{"formula": "Y2Sc3In2N7", "sg": "I4mm", "case": "O substituting for N (next to 5 Sc and 1 Y), 7.14% O", "xc": "r²SCAN", "unit-cell parameter a [Å]": 3.316, "cell length c [Å]": 32.49, "average distance from the dopant site to its 6 nearest neighbors [Å]": 2.340, "relative change in mean atomic volume [%]": -0.380}
{"formula": "B2 WMo", "sg": "Pm-3m", "case": "Nb substituting for W, 6.25% Nb", "xc": "r²SCAN", "unit-cell parameter a [Å]": 3.167, "average distance from the dopant site to its 8 nearest neighbors [Å]": 2.759, "relative change in mean atomic volume [%]": 0.400}
{"formula": "cubic intermetallic Co3Sn7", "sg": "Im-3m", "case": "Cd_Sn center (7-fold site), 1 in 28", "xc": "r²SCAN", "unit-cell parameter a [Å]": 9.158, "average distance from the dopant site to its 7 nearest neighbors [Å]": 2.821, "relative change in mean atomic volume [%]": -0.282}
{"formula": "monoclinic intermetallic Ru3Pt4NiAl4", "sg": "Cm", "xc": "r²SCAN", "unit-cell parameter a [Å]": 6.798, "lattice parameter b [Å]": 3.920, "cell length c [Å]": 15.20}
{"formula": "WMoS2Te2", "sg": "R3m", "case": "Cr substituting for Mo, 1 in 4", "xc": "r2SCAN+rVV10", "unit-cell parameter a [Å]": 3.359, "cell length c [Å]": 39.85, "average distance from the dopant site to its 6 nearest neighbors [Å]": 2.515, "relative change in mean atomic volume [%]": -0.468}
{"formula": "orthorhombic Ca3 O1 Si1", "sg": "Imma", "case": "Cr_Ca center (10-fold site), 16.7% Cr", "xc": "r²SCAN", "unit-cell parameter a [Å]": 6.441, "lattice parameter b [Å]": 9.371, "cell length c [Å]": 6.441, "average distance from the dopant site to its 2 nearest neighbors [Å]": 2.108, "relative change in mean atomic volume [%]": -6.464}
{"formula": "tetragonal intermetallic BaMg2Ag4", "sg": "I4/mmm", "xc": "r²SCAN", "unit-cell parameter a [Å]": 7.347, "cell length c [Å]": 5.809}
{"formula": "rhombohedral hafnium carbide (Hf6C5)", "sg": "R-3m", "xc": "GGA-PBEsol", "unit-cell parameter a [Å]": 3.585, "cell length c [Å]": 41.97}
{"formula": "trigonal tungsten molybdenum carbide (WMoC)", "sg": "P-3m1", "xc": "r²SCAN", "unit-cell parameter a [Å]": 3.051, "cell length c [Å]": 9.305}
{"formula": "orthorhombic intermetallic Ni8InSn2", "sg": "Immm", "xc": "r²SCAN", "unit-cell parameter a [Å]": 3.647, "lattice parameter b [Å]": 7.335, "cell length c [Å]": 11.02, "ρ [g/cm³]": 9.254, "average distance from each atom to its closest neighbor [Å]": 2.531, "closest atom–atom distance [Å]": 2.525}
{"formula": "stannite Cu2CdSnSe4", "sg": "I-42m", "case": "Hf substituting for Sn, 1 in 4", "xc": "r²SCAN", "unit-cell parameter a [Å]": 5.858, "cell length c [Å]": 11.44, "average distance from the dopant site to its 4 nearest neighbors [Å]": 2.528, "relative change in mean atomic volume [%]": -0.243}
{"formula": "hexagonal hafnium silicide (Hf5Si3)", "sg": "P6_3/mcm", "case": "Zr_Hf center (15-fold site), 5% Zr", "xc": "r²SCAN", "unit-cell parameter a [Å]": 7.866, "cell length c [Å]": 5.486, "average distance from the dopant site to its 15 nearest neighbors [Å]": 3.188, "relative change in mean atomic volume [%]": 0.261}
{"formula": "WRh3", "sg": "P63/mmc", "case": "Ti substituting for W, 1 in 6", "xc": "r²SCAN", "unit-cell parameter a [Å]": 5.459, "cell length c [Å]": 4.344, "average distance from the dopant site to its 12 nearest neighbors [Å]": 2.718, "relative change in mean atomic volume [%]": -0.155}
{"formula": "monoclinic calcium palladium antimonide (Ca2Pd6Sb)", "sg": "C2/m", "xc": "r²SCAN", "unit-cell parameter a [Å]": 9.893, "lattice parameter b [Å]": 5.684, "cell length c [Å]": 6.297}
{"formula": "orthorhombic strontium calcium aluminum oxide (SrCaAl4O8)", "sg": "Imm2", "case": "N_O center (site 1 of 3), 1 in 24", "xc": "r²SCAN", "unit-cell parameter a [Å]": 7.986, "lattice parameter b [Å]": 8.970, "cell length c [Å]": 4.989, "average distance from the dopant site to its 2 nearest neighbors [Å]": 1.857, "relative change in mean atomic volume [%]": 0.496}
{"formula": "trigonal hafnium titanium vanadium sulfide (Hf2TiV2S10)", "sg": "P-3m1", "xc": "r2SCAN+rVV10", "unit-cell parameter a [Å]": 3.462, "cell length c [Å]": 28.63}
{"formula": "MgZn3S4", "sg": "P-43m", "case": "Cl substituting for S, 1 in 16", "xc": "r²SCAN", "unit-cell parameter a [Å]": 5.501, "average distance from the dopant site to its 4 nearest neighbors [Å]": 2.607, "relative change in mean atomic volume [%]": 2.375}
{"formula": "hexagonal uranium iron germanide (UFe6Ge6)", "sg": "P6/mmm", "xc": "GGA-PBEsol", "unit-cell parameter a [Å]": 5.006, "cell length c [Å]": 8.016}
{"formula": "rhombohedral intermetallic MgY4AuZn2", "sg": "R-3m", "xc": "r²SCAN", "unit-cell parameter a [Å]": 5.125, "cell length c [Å]": 25.13}
{"formula": "triclinic P1 Rb12 Te11 Zn6", "sg": "P1", "xc": "HSE", "unit-cell parameter a [Å]": 8.954, "lattice parameter b [Å]": 8.956, "cell length c [Å]": 15.99}
{"formula": "tetragonal intermetallic CoPtNi2", "sg": "P4mm", "xc": "r²SCAN", "unit-cell parameter a [Å]": 2.613, "cell length c [Å]": 7.013}
{"formula": "tetragonal intermetallic RuIr2Co", "sg": "I-4m2", "xc": "GGA-PBEsol", "unit-cell parameter a [Å]": 3.712, "cell length c [Å]": 7.509}
{"formula": "Pt2CuAl", "sg": "P4/mmm", "case": "Ag substituting for Al, 1 in 8", "xc": "r²SCAN", "unit-cell parameter a [Å]": 3.979, "cell length c [Å]": 3.510, "average distance from the dopant site to its 12 nearest neighbors [Å]": 2.754, "relative change in mean atomic volume [%]": 1.031}
{"formula": "Pd2Au", "sg": "C2/c", "xc": "r²SCAN", "unit-cell parameter a [Å]": 8.368, "lattice parameter b [Å]": 4.880, "cell length c [Å]": 5.462, "ρ [g/cm³]": 14.27, "average distance from each atom to its closest neighbor [Å]": 2.778, "lattice parameter β (conventional cell) [degrees]": 121.2}